Computed values

1. Ba-doped m-ZrO$_2$ (P21/c), 3.12 cat% Ba, with 1.56% compensating O vacancies, epitaxially strained to the (001) plane of the polar phase at 0% biaxial strain, in its own lowest-energy orientation, single Zr$_{31}$BaO$_{63}$ SQS: LDA (remark: not checked against measurements) mean strain-clamped static permittivity, electronic plus ionic 19.7, out-of-plane static permittivity at fixed strain, long axis along the film normal and twofold axis in plane 16.5, mean optical dielectric constant 5.30, lowest principal static κ at fixed strain 16.2, intermediate principal low-frequency dielectric constant at constant strain, ionic plus electronic 21.1, largest eigenvalue of the static dielectric tensor at fixed strain 21.8
2. InGaZnO4 (R3m) with H on 2.78% of the O sites (1.4×10²¹ cm⁻³), crystal with Ga and Zn in separate layers, periodic array of neutral dopants, site beside 1 Ga and 3 Zn, at the undoped r2SCAN lattice, site symmetry m: r²SCAN (remark: not checked against measurements) direction-averaged linear strain of the lattice at zero stress 0.147 %, c-axis strain ε$_c$ for an unconstrained cell 0.598 %, basal-plane strain upon cell relaxation -0.079 %, dopant lattice expansion coefficient β = (Δa/a)/N 1.08 Å³, calculated strain-induced band-gap shift (dopant lattice strain only) -0.028 eV
3. the gas-phase reaction Ge(NMe2)4 + HF → GeF(NMe2)3 + HNMe2: r2SCAN-D4//PBE0-D3(BJ) (remark: not checked against measurements) molar enthalpy of reaction, Δ_rH_m, at 298 K -67.0 kJ/mol
4. the gas-phase dissociation Mo(NtBu)2(NMe2)2⁺ → Mo(NtBu)(NMe2)2⁺ + NtBu: ωB97M-V//ωB97X-D3(BJ) (remark: not checked against measurements) dissociation energy at 0 K 3.47 eV
5. amorphous Si$_3$N$_4$ with 4.3×10¹⁴ cm⁻² NH$_2$ and 4.3×10¹⁴ cm⁻² NH, PH3 adsorbed, A = 1.16 nm² per cell: optB88-vdW//r2SCAN+rVV10 (remark: not checked against measurements; one patch of a glass that a learned potential made; the slab has a lower form) molecular ΔE$_{ads}$ (negative for binding) -0.40 eV
6. bare W(110), reaction [C5H4N]* + MoO2Cl2 → Cl* + [C5H4N]MoO2Cl* at a full inhibitor layer of pyridine (bound by pyridine → C5H4N* + ½ H2; 4.7 per nm²), less one molecule per cell,, 1.48 nm² cell: optB88-vdW//r2SCAN+rVV10 (remark: not checked against measurements; from a constrained structure, not a true saddle) apparent barrier (transition state vs. separated reactants) -1.95 eV, transition-state energy relative to the adsorbed state 0.10 eV
7. hydroxylated monoclinic HfO2(-111), with 2.3 terminal OH and 2.3 bridging OH per nm², reaction O-H* + Ta(NtBu)(NEt2)3 → O-Ta(NtBu)(NEt2)2* + HNEt2 (first ligand exchange), 1.31 nm² cell: transition-state theory on rev-vdW-DF2//r2SCAN+rVV10 (remark: r2SCAN+rVV10 missed its lab check on barriers; the products lie above the transition state) log₁₀ of the first-order rate constant for reaction from the adsorbed state, in s⁻¹, at 100 °C 11.0, log₁₀ of the first-order rate constant for reaction from the adsorbed state, in s⁻¹, at 200 °C 11.3, log₁₀ of the first-order rate constant for reaction from the adsorbed state, in s⁻¹, at 300 °C 11.4, log₁₀ of the first-order rate constant for reaction from the adsorbed state, in s⁻¹, at 400 °C 11.5
8. aqueous cleavage of the B-O bond of B(OH)2-OSi(OH)3 (a cluster model of borosilicate glass) by water (helped by F⁻), associative attack at 1 molar etchant, with 3 more water molecules included explicitly: LC-ωPBE-D3(BJ)/SMD//B3LYP-D4 (remark: this method missed its lab check) activation free energy at 25 °C (largest rise from the reactants or any earlier minimum) 45.6 kJ/mol, decadic logarithm of the Eyring–Polanyi rate per bond in s⁻¹ at 25 °C with etchant at 1 mol dm⁻³ 4.8
9. LaFe$_4$P$_{12}$ (Im$\bar{3}$), at the r2SCAN equilibrium geometry: PBEsol ⟨v$_F$⟩ 1.89 ×10⁵ m/s
10. c-Si, arsenic at a substitutional site complexed with a vacancy, charge 0, spin 1/2, about Cs symmetry, nucleus: Si with 3 Si at 2.34 Å, with the most spin: HSE06 (remark: the isotropic part lacks core polarization) isotropic part of the ²⁹Si hyperfine tensor -314 MHz, anisotropic ²⁹Si hyperfine constant b (A∥ = a + 2b) -57.2 MHz
11. polar orthorhombic (Pca21) ZrO2 with Ce on 12.5% of the cation sites, (001) film at -2% biaxial strain, one quasi-random Zr28Ce4O64 cell: r²SCAN (remark: not checked against measurements) mean strain-clamped static permittivity, electronic plus ionic 27.0, out-of-plane static dielectric constant at fixed strain 31.4, mean optical dielectric constant 5.29, κ along the long axis a (static, fixed strain) 22.5, constant-strain static dielectric constant, b-axis component 27.0, polar-axis (c) static dielectric constant, strain-clamped 31.4
12. gas-phase reaction Te(OEt)2 + H2O → Te(OH)(OEt) + EtOH: transition-state theory on ωB97M(2)//PBE0-D3(BJ) (remark: not checked against measurements; the barrier from the reactants' complex may be much higher) log10 of the effective first-order rate constant in s⁻¹ for 100 Pa of coreactant at 200 °C -4.5, log10 of the effective first-order rate constant in s⁻¹ for 100 Pa of coreactant at 300 °C -3.3, log10 of the effective first-order rate constant in s⁻¹ for 100 Pa of coreactant at 400 °C -2.4
13. w-AlN, aluminum vacancy complexed with interstitial hydrogen, q = 0, S = 1, approx. Cs point group: r2SCAN on HSE06 geometries N↑ − N↓ summed over all Al atoms 0.00 electrons, N↑ − N↓ summed over all H atoms 0.01 electrons, N↑ − N↓ summed over all N atoms 1.99 electrons
14. Ru(dmbd)(CO)3 adsorbed on Ru(0001) precovered with 0.6 dmbd per nm², 1.59 nm² cell, dmbd: 2,3-dimethylbutadiene: rev-vdW-DF2 (remark: this method missed its lab check on clean surfaces; a ligand is bound by another atom than usual; an adsorbed state may be short-lived) ΔE$_{ads}$ relative to the clean surface (positive = weaker adsorption) 0.03 eV
15. amorphous InGaZnO$_4$ (a-InGaZnO$_4$), Zn atom (bonded to 4 O; 3.13 Å from the defect) at an O vacancy (charge +2; the missing O was bonded to 2 In and 1 Zn; nearest metals Zn at 2.0 Å, In at 2.1 Å, In at 2.3 Å, Zn at 2.7 Å and Zn at 3.1 Å): r²SCAN (remark: not checked against measurements; a learned potential made the glass; without the cell's charged background, about 0.2 eV higher per unit of positive charge; with the core hole its sign may differ) initial-state contribution to the Zn 1s binding energy shift from the average over Zn atoms in the defect-free film -0.30 eV, initial-state ΔBE(Zn 1s) vs. the same atom without the defect 0.05 eV
16. a-GaZnO (Ga:Zn = 1:1), O atom (bonded to 1 Ga and 2 Zn; to 2 Ga and 2 Zn without the defect; 2.00 Å from the defect) at interstitial H (charge +1; as a hydroxyl; nearest metals Zn at 2.4 Å, Zn at 2.4 Å, Zn at 2.5 Å, Ga at 2.6 Å and Ga at 2.7 Å): r²SCAN (remark: not checked against measurements; a learned potential made the glass; includes a lasting rearrangement of the glass; without the cell's charged background, about 0.2 eV higher per unit of positive charge; with the core hole its sign may differ) initial-state contribution to the O 1s binding energy shift from the average over O atoms in the defect-free film -0.02 eV, initial-state ΔBE(O 1s) vs. the same atom without the defect -0.60 eV